Calculated properties

As-site-doped GaAs (F-43m) with 6.9×10²⁰ Ge atoms per cm³ (3.12% of that sublattice), periodic dopants in the neutral charge state, lattice vectors of the r2SCAN-relaxed undoped host, spin-orbit effects omitted
functional: r²SCAN
remark: not checked against measurements
number of mobile holes per impurity atom: 1

diamond cubic silicon (Fd3̄m, no. 227), interstitial H atom next to Se on a lattice site (Hᵢ–Se_Si), net spin moment: 0 μB for charge +1, 1 μB for charge 0
functional: HISS
remark: depends on the cell's size; from an extrapolated curve; such barriers missed their lab check, and real ones can be far lower
classical electron capture barrier at charge +1 from the configuration coordinate diagram: 0.00 eV

β-Si₃N₄(0001) covered with NH₂ (6.0 nm⁻²) and NH (6.0 nm⁻²), band of the twist of NH2 bonded to two Si (mixed with the Mo-N stretch of N bonded to Mo and Si; the higher in wavenumber of 2 such; one mode per cell) at the reacting site after the step N-H* + MoF6 → N-MoF5* + HF, simulation cell of 1.5 nm²
functional: GGA-PBEsol
remark: not checked against measurements; the product may have lower forms; rough, from few k-points
absolute IR intensity A per cell (E ∥ surface, both directions summed): 120 km/mol

reaction CF₂ClI(g) + e⁻ → CF₂I(g) + Cl⁻(g)
functional: ωB97M-V//ωB97X-D3(BJ)
remark: not checked against measurements
0 K thermochemical threshold energy: -0.16 eV

Cl* on AlN(101̄0) (1 OH per top-layer Al, 1 H per top-layer N), 1.08/nm² coverage
functional: rev-vdW-DF2//r²SCAN+rVV10
remark: not checked against measurements; the surface is metastable, as it has a lower form
adsorption energy, negative when adsorption is favourable: -0.90 eV
energy of adsorption from half an isolated Cl₂ molecule: 0.52 eV

Ru(cyclo[C(CH(CH2)(CH3))CHCHC(CH3)CHCH]) adsorbed on Ru(10-15)
functional: optB88-vdW//rev-vdW-DF2
remark: the same calculation in rev-vdW-DF2 missed its lab check
reaction energy of formation from solid ruthenium, gaseous CH₄ and gaseous H₂: 6.22 eV

cleavage of the Si–O bond by aqueous F⁻ in the Si(OH)₂F-OSiH₃ cluster model of SiO₂, 3 extra explicit H2O, [etchant] = 1 M, associative pathway
functional: ωB97M-V/C-PCM//B3LYP-D4
remark: this method missed its lab check; the change with temperature is unreliable
common logarithm of the transition-state theory (TST) rate per bond per second in 1 molar etchant at 80 °C: 3.6

an O vacancy near the interface of amorphous HfO2 on amorphous InGaZn4O7, 1.8 Å into the amorphous HfO2 from interface 1, at a site bonded to 3 Hf
functional: HSE
remark: one site in one model; the defect moves or rebonds away from this site
net spin magnetic moment in charge state +2: 0.00 μ_B
minimum Hf–Hf distance across the vacancy (q = +2): 3.57 Å

the gas-phase reaction Ni2Cl4 → 2 NiCl2
functional: RPBE//PBE0-D3(BJ)
remark: not checked against measurements; a ground state's spin is unsure
enthalpy of dissociation at 298 K: 68.8 kJ mol⁻¹

La-doped HfO2/SiO2 on Si(001), model's only O atom bonded to two La, one Hf and one Si in the amorphous SiO2 on the channel's upper face in a stack
functional: PBEsol on HSE06 geometries
remark: atoms' shifts narrowly missed their lab check; one small model of the interface
initial-state O 1s binding-energy shift (relative to the mean line inside the amorphous SiO2 on the channel's upper face): -0.57 eV

clean SnO₂(110) (rutile), reaction Sn* + NbCl5(g) → [1 Nb in Sn's place, with 1 Cl adsorbed]* + SnCl4(g) at a top Sn atom (originally bonded to 5 O), cell area 1.29 nm²
functional: r²SCAN+rVV10
remark: not checked against measurements; sensitive to the slab's thickness
energy change of the conversion reaction: -1.95 eV

elementary step CH₂C(O)O* + * → CH₂* + CO₂* on Ni(111)
functional: RPBE//rev-vdW-DF2
remark: not checked against measurements
surface reaction energy ΔE, each adsorbate in its own cell: -0.51 eV